Calculations on an O atom (bonded to 2 In and 1 Ga; 2.98 Å from the defect) at an O vacancy holding one H (charge +1; as H on metal; the missing O was bonded to 2 In and 2 Ga; nearest metals In at 2.2 Å, Ga at 2.4 Å, Ga at 2.4 Å, In at 2.8 Å and Ga at 3.4 Å) in indium gallium oxide (amorphous, 1 In per 1 Ga) with LAK on r2SCAN geometries (remark: such values missed their lab check; a learned potential made the glass) yield a nuclear quadrupole coupling constant C_Q of ¹⁷O of -4.41 MHz.
With HSE06 on r2SCAN geometries, we obtain for an O atom (bonded to 1 In, 1 Ga and 2 Zn; 2.87 Å from the defect) at an O vacancy holding two H (charge +2; as one H on metal and a hydroxyl; the missing O was bonded to 3 In and 1 Zn; nearest metals In at 2.1 Å, In at 2.1 Å, In at 2.6 Å, Zn at 2.7 Å and Ga at 3.2 Å) in amorphous InGaZnO4 (cooled at 3 K/ps) (remark: such values missed their lab check; a learned potential made the glass) a nuclear quadrupole coupling constant C_Q of ¹⁷O of 3.09 MHz.
Calculations on an O atom (bonded to 1 In, 1 Ga and 1 Zn; 3.02 Å from the defect) at interstitial H (charge -1; as H on metal; nearest metals Zn at 1.6 Å, Zn at 1.7 Å, Ga at 3.1 Å, In at 3.3 Å and In at 3.3 Å) in amorphous In-Ga-Zn oxide (In:Ga:Zn = 3:1:2) with LAK on r2SCAN geometries (remark: such values missed their lab check; a learned potential made the glass; usually not the lowest form at this charge) yield a nuclear quadrupole coupling constant C_Q of ¹⁷O of -2.99 MHz.
Calculations on an O atom (bonded to 1 Ga and 2 Zn; 2.64 Å from the defect) at interstitial H (charge +1; as a hydroxyl; nearest metals Ga at 2.4 Å, Zn at 2.6 Å, Zn at 2.7 Å, Zn at 2.8 Å and Ga at 3.2 Å) in amorphous 1:3:6 indium-gallium-zinc oxide with HSE06 on r2SCAN geometries (remark: such values missed their lab check; a learned potential made the glass) yield a nuclear quadrupole coupling constant C_Q of ¹⁷O of 4.22 MHz.
With r2SCAN with semicore states, we obtain for an O atom (bonded to 2 In and 2 Zn at 1.88 to 2.39 Å) in amorphous In-Ga-Zn oxide (In:Ga:Zn = 2:1:3) (defect-free, quenched sample 1) (remark: such values missed their lab check; a learned potential made the glass) a nuclear quadrupole coupling constant C_Q of ¹⁷O of 3.44 MHz.
Calculations on an O atom (bonded to 3 Ga at 1.82 to 2.04 Å) in indium gallium oxide (amorphous, 1 In per 5 Ga) (defect-free quenched configuration #1) with HSE06 on r2SCAN geometries (remark: such values missed their lab check; a learned potential made the glass) yield a nuclear quadrupole coupling constant C_Q of ¹⁷O of 5.94 MHz.
Calculations on an O atom (bonded to 1 In and 2 Ga at 1.84 to 2.23 Å) in amorphous 4:2:3 indium-gallium-zinc oxide (defect-free quenched configuration #4) with r2SCAN with semicore states (remark: such values missed their lab check; a learned potential made the glass; the sign means little, as η is near 1) yield a nuclear quadrupole coupling constant C_Q of ¹⁷O of 5.29 MHz.
With HSE06 on r2SCAN geometries, we obtain for an O atom (bonded to 1 In, 1 Ga and 2 Zn; 3.43 Å from the defect) at interstitial H (charge +1; as a hydroxyl; nearest metals Zn at 2.3 Å, In at 2.4 Å, In at 2.5 Å, Zn at 2.6 Å and In at 3.0 Å) in amorphous In-Ga-Zn oxide (In:Ga:Zn = 5:1:6) (remark: such values missed their lab check; a learned potential made the glass) a nuclear quadrupole coupling constant C_Q of ¹⁷O of 3.17 MHz.
With r2SCAN meta-GGA, we obtain for an O atom (bonded to 3 In; 2.89 Å from the defect) at interstitial H (charge -1; as H on metal; nearest metals In at 1.8 Å, Ga at 1.9 Å, Zn at 3.3 Å, In at 3.4 Å and In at 3.4 Å) in amorphous 2:2:1 indium-gallium-zinc oxide (remark: such values missed their lab check; a learned potential made the glass; usually not the lowest form at this charge; includes a lasting rearrangement of the glass) a nuclear quadrupole coupling constant C_Q of ¹⁷O of 3.81 MHz and a η (EFG) of 0.46.
With r2SCAN meta-GGA, we obtain for an O atom (bonded to 3 Ga at 1.84 to 1.88 Å) in indium gallium oxide (amorphous, 1 In per 2 Ga) (defect-free quenched configuration #1) (remark: such values missed their lab check; a learned potential made the glass) a nuclear quadrupole coupling constant C_Q of ¹⁷O of 6.04 MHz and a η (EFG) of 0.22.
With HSE06 on r2SCAN geometries, we obtain for an O atom (bonded to 1 In and 3 Ga; 3.73 Å from the defect) at an O vacancy (charge 0; the missing O was bonded to 1 In and 2 Ga; nearest metals In at 1.6 Å, Ga at 1.7 Å, Ga at 2.1 Å, Ga at 3.5 Å and Ga at 3.7 Å) in amorphous 1:2:1 indium-gallium-zinc oxide (remark: such values missed their lab check; a learned potential made the glass) a nuclear quadrupole coupling constant C_Q of ¹⁷O of -2.61 MHz.
With r2SCAN meta-GGA, we obtain for an O atom (bonded to 3 In and 1 Ga at 1.99 to 2.16 Å) in amorphous 10:1:1 indium-gallium-zinc oxide (defect-free quenched configuration #2) (remark: such values missed their lab check; a learned potential made the glass) a nuclear quadrupole coupling constant C_Q of ¹⁷O of -1.92 MHz and a η (EFG) of 0.55.